PET-OMat-S (machine-learned potential) gives Ba2RuTaO6 in Fm-3m (uniaxial [001] strain of +1%) an elastic strain energy of 0.851 meV atom⁻¹ and an axial stress under uniaxial loading (tensile positive) of 1.974 GPa.
GGA-PBE predicts that a sheet of GeSnSe4 (+0.8% biaxial strain in its plane) has an elastic strain energy of 1.255 meV atom⁻¹ and a mean in-plane stress (σ_xx + σ_yy)/2 (negative in compression) of 0.637 N/m.
GFN1-xTB (tight binding) predicts that Si2GeSn in Pmm2 ([100]–[001] shear strain: +3%) has an elastic strain energy of 2.196 meV atom⁻¹ and a σ_shear of 0.957 GPa.
GGA-PBEsol predicts that Na2CaNI in P4/mmm (ε = +3% along [100], all other strain components zero) (remark: doubtful: it includes the strain energy of another functional's geometry) has an elastic strain energy of 8.573 meV atom⁻¹.
GGA-PBE gives NaInS2 in R-3m (+1.2% biaxial strain in the (0001) plane) an elastic strain energy of 1.969 meV atom⁻¹ and a mean in-plane stress σ_∥ (positive = tensile) of 1.371 GPa.
MACE-MPA-0 (machine-learned potential) gives GeSi2N4 in Cc (-3% biaxial strain in the (001) plane) an elastic strain energy of 29.15 meV atom⁻¹ and a mean in-plane stress σ_∥ (positive = tensile) of -15.51 GPa.
Stillinger-Weber (force field) gives wurtzite cadmium selenide (uniaxial [0001] strain of -1%) an elastic strain energy of 0.766 meV atom⁻¹ and an axial stress under uniaxial loading (tensile positive) of -0.883 GPa.
MACE-MPA-0 (machine-learned potential) predicts that MgZnAl4O8 in F-43m (ε = -3% along [001], all other strain components zero) has an elastic strain energy of 7.858 meV atom⁻¹ and an axial stress under uniaxial loading (tensile positive) of -8.708 GPa.
rigid-ion Morse (force field) predicts that Ba2TiSnO6 in P4/mmm ((100) biaxial strain, ε = +1.6%) has an elastic strain energy of 5.345 meV atom⁻¹ and a mean in-plane stress σ_∥ (positive = tensile) of 3.871 GPa.
MACE-MPA-0+D3(BJ) (machine-learned potential) predicts that potassium hexabromoselenate (K2SeBr6) in Fm-3m (ε = +2% along [111], all other strain components zero) has an elastic strain energy of 1.223 meV atom⁻¹ and an axial stress under uniaxial loading (tensile positive) of 0.581 GPa.
MACE-MPA-0 (machine-learned potential) predicts that TiFe5Co6 in P2/m ([001]–[010] shear strain: +1.5%) has an elastic strain energy of 1.110 meV atom⁻¹ and a σ_shear of 1.985 GPa.
rigid-ion Morse (force field) gives monoclinic Li2ZrO3 in C2/c (+3% biaxial strain in the (001) plane) an elastic strain energy of 10.46 meV atom⁻¹ and a mean in-plane stress σ_∥ (positive = tensile) of 5.111 GPa.
GFN1-xTB (tight binding) gives Ga5PAs4 in R3m (+2% biaxial strain in the (0001) plane, other dimensions held) an elastic strain energy of 7.864 meV atom⁻¹ and a mean in-plane stress σ_∥ (positive = tensile) of 2.547 GPa.
PET-OMAD-S+D3(BJ) (machine-learned potential) predicts that InGa3Se3S in P3m1 ((0001) biaxial strain, ε = +1.5%) has an elastic strain energy of 3.446 meV atom⁻¹ and a mean in-plane stress σ_∥ (positive = tensile) of 1.564 GPa.
GGA-PBEsol gives FeSi-type RuSi in P213 (+2% biaxial strain in the (001) plane) an elastic strain energy of 9.528 meV atom⁻¹ and a mean in-plane stress σ_∥ (positive = tensile) of 5.928 GPa.
r²SCAN predicts that sodium carbonate (Na2CO3) in C2/m ((010)-plane biaxial strain: +2%, cell clamped out of plane) has an elastic strain energy of 2.905 meV atom⁻¹ and a mean in-plane stress σ_∥ (positive = tensile) of 2.209 GPa.